Calculated properties

Task: estimate the a collision-limit estimate on PBE0-D3(BJ) result for the gas-phase reaction HfCl2(NMe2)2 → HfCl(NMe2)2 + Cl (remark: not checked against measurements).
Answer: log10 of an upper bound on the high-pressure rate constant in s⁻¹ (200 °C) -40.8, log10 of an upper bound on the high-pressure rate constant in s⁻¹ (300 °C) -30.8 and log10 of an upper bound on the high-pressure rate constant in s⁻¹ (400 °C) -23.7

Task: estimate the r2SCAN+rVV10//rev-vdW-DF2 result for the surface reaction CH₂C(O)CHC(C)O* + O* ⟶ CH₂C(O)CC(C)O* + OH* on the Mo(321) slab (remark: the same calculation in rev-vdW-DF2 missed its lab check).
Answer: activation barrier from the separately adsorbed reactants 1.75 eV

Q: What does r2SCAN+rVV10 give for the reaction Ge2H6(g) + H* → GeH3* + GeH4(g) (exchange with a surface group; the molecule's Ge atom gives one of its own H atoms to the leaving group, and takes the surface's) at a surface Si atom on hydrogen-passivated silicon (001) 2×1 surface with one buried Ge atom just under the reaction site (2.36 nm² slab cell) (remark: not checked against measurements; the saddle covers only part of the step)?
A: The activation barrier (from the adsorbed state) is 1.61 eV, the transition-state energy (relative to the separated reactants) is 1.27 eV, the reverse barrier (from the adsorbed products) is 1.54 eV and the overall barrier (largest rise from any state to a later one, desorption included) is 1.61 eV.

Q: What does RPBE//rev-vdW-DF2 give for C2 adsorbed on Si-terminated HfSi(210) (axes b < c < a) (remark: the same calculation in rev-vdW-DF2 missed its lab check)?
A: The formation energy (against CH4(g) and H2(g)) is 4.00 eV.